[harmonic transition-state theory on RPBE//rev-vdW-DF2] CH3CH2I* → C2H5* + I* step on the (0001) facet of Ru precovered with 1.3 DMPD per nm², 1.59 nm² cell, dmpd: 2,4-dimethylpentadienyl (remark: further bonds break past the saddle): log10 of the forward rate coefficient in s⁻¹ at 200 °C = 11.3, log10 of the forward rate coefficient in s⁻¹ at 300 °C = 11.6, log10 of the forward rate coefficient in s⁻¹ at 400 °C = 11.8, log10 of the reverse rate constant in s⁻¹ at 300 °C, per site at unit coverages = 0.9
[DD-PBE0 on HSE06 geometries] β-Si3N4, point defect Os_{Si}, charge +2, spin 1, about Cs symmetry, nucleus: Si with 4 N at 1.70 to 1.78 Å, 2.96 Å from the atom with the most spin (remark: the ground state is unsure): local spin population from Voronoi analysis = 0.011 electrons
[r²SCAN] a Zn vacancy near the interface of amorphous HfO2 on amorphous InGaZn4O7, 2.2 Å into the amorphous InGaZn4O7 from interface 1 (remark: one site in one model; the glass itself may hold the carrier; the defect moves or rebonds away from this site; includes a wider rearrangement of the stack; the same calculation in HSE06 missed its lab check): (+1/-2) charge transition level above the VBM of amorphous InGaZn4O7 = 0.51 eV
[rev-vdW-DF2] SiH3SiH2SiH2 adsorbed on Ni/Si-terminated NiSi(111) precovered with 1.9 (EtCp) per nm², 1.54 nm² cell: total net Bader charge summed over the adsorbate atoms = -0.10 e, adsorbate-induced work function change = 0.21 eV, highest harmonic vibrational frequency of the adsorbate = 2149 1/cm